Ti4Co7Si4 (P-43m) by DFT (r2SCAN) => maximum local moment m_max 1.22 Bohr magnetons, J_s 0.33 T, magnitude of the spin polarization at the Fermi level 64 %, magnetic energy difference ΔE = E_other − E_FM (lowest-energy other order) 25 meV per magnetic atom
Ba8Sr7Ca8EuMo8O48 (P1) by DFT (r2SCAN) (remark: the magnetic order is undecided) => maximum local moment m_max 6.57 Bohr magnetons, J_s 0.07 T, magnetic energy difference ΔE = E_other − E_FM (lowest-energy other order) 0.0 meV per magnetic atom
inverse spinel copper(II) gallate (Imma) by r2SCAN+U+rVV10 => maximum local moment m_max 0.72 Bohr magnetons, J_s 0.00 T, magnetic energy difference ΔE = E_other − E_FM (lowest-energy other order) -3 meV per magnetic atom
FeTaSb7(BF4)7F36 (Pm) by r2SCAN+rVV10 (remark: the magnetic order is undecided) => maximum local moment m_max 3.75 Bohr magnetons, J_s 0.06 T, magnetic energy difference ΔE = E_other − E_FM (lowest-energy other order) -1 meV per magnetic atom
C14 Nb2Ni3Si by DFT (r2SCAN) => maximum local moment m_max 0.56 Bohr magnetons, J_s 0.46 T, magnitude of the spin polarization at the Fermi level 16 %
Co8OsO4(SO4)7 (P1) by r2SCAN+U (remark: the magnetic order is undecided) => maximum local moment m_max 2.78 Bohr magnetons, J_s 0.13 T, magnetic energy difference ΔE = E_other − E_FM (lowest-energy other order) -58 meV per magnetic atom
NaCaPbBiMn6O16 (Pm) by r2SCAN+U+rVV10 (remark: the magnetic order is undecided) => maximum local moment m_max 2.62 Bohr magnetons, J_s 0.68 T, magnetic energy difference ΔE = E_other − E_FM (lowest-energy other order) 0.0 meV per magnetic atom
FeCo47Si23B (P1) by DFT (r2SCAN) => maximum local moment m_max 2.75 Bohr magnetons, J_s 0.61 T, magnitude of the spin polarization at the Fermi level 32 %
Co3Ni4Ga5 (Pmm2) by DFT (r2SCAN) (remark: the magnetic order is undecided) => maximum local moment m_max 2.16 Bohr magnetons, J_s 0.43 T, magnitude of the spin polarization at the Fermi level 25 %, magnetic energy difference ΔE = E_other − E_FM (lowest-energy other order) 0.0 meV per magnetic atom
Pt63Bi (Fm-3m) by DFT (r2SCAN) (remark: the magnetic order is undecided) => maximum local moment m_max 0.24 Bohr magnetons, J_s 0.15 T, magnitude of the spin polarization at the Fermi level 17 %, magnetic energy difference ΔE = E_other − E_FM (lowest-energy other order) 1 meV per magnetic atom
LiRuO3 (C2/c) by DFT (r2SCAN) => maximum local moment m_max 1.44 Bohr magnetons, J_s 0.00 T, magnetic energy difference ΔE = E_other − E_FM (lowest-energy other order) -132 meV per magnetic atom
KYMnWO6 (P21) by hybrid DFT (HSE06) (remark: the magnetic order is undecided) => maximum local moment m_max 4.06 Bohr magnetons, J_s 0.00 T
TiWBi (P4/nmm) by DFT (r2SCAN) (remark: the magnetic order is undecided) => maximum local moment m_max 0.26 Bohr magnetons, J_s 0.06 T, magnitude of the spin polarization at the Fermi level 13 %, magnetic energy difference ΔE = E_other − E_FM (lowest-energy other order) 0.0 meV per magnetic atom
Cs8Fe8SnSi15O48 (P1) by r2SCAN+U => maximum local moment m_max 3.83 Bohr magnetons, J_s 0.00 T, magnetic energy difference ΔE = E_other − E_FM (lowest-energy other order) -4 meV per magnetic atom
HfV9O25 (P-1) by r2SCAN+U (remark: the magnetic order is undecided) => maximum local moment m_max 0.76 Bohr magnetons, J_s 0.03 T, magnetic energy difference ΔE = E_other − E_FM (lowest-energy other order) 0.0 meV per magnetic atom
Cr2B9P13 (P3m1) by DFT (r2SCAN) => maximum local moment m_max 0.62 Bohr magnetons, J_s 0.00 T, magnitude of the spin polarization at the Fermi level 0.00 %, magnetic energy difference ΔE = E_other − E_FM (lowest-energy other order) -4 meV per magnetic atom